DFT results

formula, space group, functional, E_form [eV per atom]
HfCu4Be, R3m, r2SCAN meta-GGA, -0.18